According to r²SCAN, SrPdNiSi5 (Imm2, no. 44) (at the lattice parameters of SrPdNiGa5) has a DOS near EF (about ±0.2 eV) of 0.335 states/eV per atom.
At the GAM level, BaCoZnAl (R3m, no. 160) shows a DOS near EF (about ±0.2 eV) of 0.760 states/eV per atom and an average vF of 3.399 10⁵ m/s.
According to r²SCAN, ZrIrPb (P-62m, no. 189) has a DOS near EF (about ±0.2 eV) of 0.193 states/eV per atom.
At the SOGGA11 level, Ta4RhNi (I422, no. 97) (at the lattice parameters of Ta4RhSn) shows a DOS near EF (about ±0.2 eV) of 0.996 states/eV per atom.
According to BEEF-vdW, W5Al2C3 (R-3m, no. 166) has a DOS near EF (about ±0.2 eV) of 0.681 states/eV per atom.
According to BEEF-vdW, Sc4SbTeSeS (P2/m, no. 10) has a DOS near EF (about ±0.2 eV) of 0.527 states/eV per atom.
At the HSE level, Ag4Sn (C2/m, no. 12) (biaxial ε∥ = +3.6%, (100) plane) shows a DOS near EF (about ±0.2 eV) of 0.219 states/eV per atom.
At the r²SCAN level, ScMn2In4 (I4/mmm, no. 139) shows a DOS near EF (about ±0.2 eV) of 0.611 states/eV per atom, a spin polarisation near the Fermi level of -19.58 %, an isotropic shear modulus μ (Hill approximation) of 28.67 GPa, a modulus of elasticity (Hill average) of 73.99 GPa, a C11 of 96.87 GPa and a C12 of 62.71 GPa.
At the r2SCAN-L level, Zr4AlCdC2 (P-6m2, no. 187) shows a DOS near EF (about ±0.2 eV) of 0.547 states/eV per atom.
According to HSE, Co2Pd2Ni3 (Cm, no. 8) (+3% [010]/[100] shear strain) has a DOS near EF (about ±0.2 eV) of 0.317 states/eV per atom, a spin polarisation near the Fermi level of -34.03 % and a maximum local spin moment of 2.297 μ_B.
At the GGA-PBEsol level, Al4NP2Sb (Amm2, no. 38) (+4.5% [010]/[001] shear strain) shows a DOS near EF (about ±0.2 eV) of 0.192 states/eV per atom, an energy difference ΔE with respect to the unstrained lattice of 6.414 meV atom⁻¹ and a tangential stress of 2.379 GPa.
According to DFT-LDA, YScAu2Cd2 (P4/mmm) (+3% biaxial strain in the (110) plane) has a DOS near EF (about ±0.2 eV) of 0.534 states/eV per atom.
According to WC, TiMo7 (P4/mmm, no. 123) has a DOS near EF (about ±0.2 eV) of 0.524 states/eV per atom.
According to r²SCAN, Ta2NbN3 (P-6) (+0.75% biaxial strain in the (0001) plane) has a DOS near EF (about ±0.2 eV) of 0.097 states/eV per atom, an energy difference ΔE with respect to the unstrained lattice of 2.469 meV atom⁻¹ and a mean in-plane stress σ∥ (positive = tensile) of 4.796 GPa.
According to DFT-LDA, BaCu3Si (P4/nmm, no. 129) has a DOS near EF (about ±0.2 eV) of 0.520 states/eV per atom.
According to r2SCAN+rVV10, Pd2AuTe6 (P-31m, no. 162) has a DOS near EF (about ±0.2 eV) of 0.496 states/eV per atom.
According to rSCAN, ordered ScTe0.5S0.5 (P4/mmm, no. 123) (at the lattice parameters of Sc2TeSe) has a DOS near EF (about ±0.2 eV) of 0.733 states/eV per atom and an average vF of 5.248 10⁵ m/s.
At the r²SCAN level, Ba2IrCuAl4 (Amm2, no. 38) shows a DOS near EF (about ±0.2 eV) of 0.498 states/eV per atom.
According to rSCAN, YWO4 (Cmmm, no. 65) has a DOS near EF (about ±0.2 eV) of 0.442 states/eV per atom.
According to MVS, Ru3PtAl4 (R-3m, no. 166) (biaxial ε∥ = -1.5%, (0001) plane) has a DOS near EF (about ±0.2 eV) of 0.302 states/eV per atom.
At the vdW-DF2 level, ordered Sn0.3Ge0.4Si0.3 (Imm2, no. 44) shows a DOS near EF (about ±0.2 eV) of 0.027 states/eV per atom.
According to PBEsol+SOC, FeRh3 (P63/mmc) (remark: not the ground state) has a DOS near EF (about ±0.2 eV) of 1.337 states/eV per atom, a maximum local spin moment of 2.861 μ_B and a largest magnitude of the atomic orbital moment μL of 0.068 μ_B.
At the r2SCAN+D3(BJ) level, Ti3S4Te2 (P-3m1, no. 164) (biaxial ε∥ = -2.25%, (0001) plane) shows a DOS near EF (about ±0.2 eV) of 0.363 states/eV per atom, an energy difference ΔE with respect to the unstrained lattice of 10.34 meV atom⁻¹ and a mean in-plane stress σ∥ (positive = tensile) of -3.490 GPa.
At the r²SCAN level, SrPd2In (P63/mmc) shows a DOS near EF (about ±0.2 eV) of 0.462 states/eV per atom.